Hf4Bi2AsP (space group P-3m1), neutral native Hf interstitial, 32-atom supercell, referenced to the pure elements by DFT (LDA) (remark: doubtful: it includes the strain energy of another functional's geometry) → formation energy E_f 3.16 eV
TiMoSiC3 (space group P3m1), neutral Mo vacancy (site 2 of 2), 48-atom supercell, referenced to the pure elements by DFT-r2SCAN → formation energy E_f 2.79 eV
GaAl3AsSb3 (space group P3m1), neutral Sb vacancy (site 3 of 3), 32-atom cell, from the pure elements by r²SCAN+D3(BJ)-ATM → formation energy E_f 3.60 eV
Na4Ag2PSb (space group Amm2), neutral Na-on-Ag antisite, 32-atom cell, from the pure elements by DFT-PBEsol → formation energy E_f 0.38 eV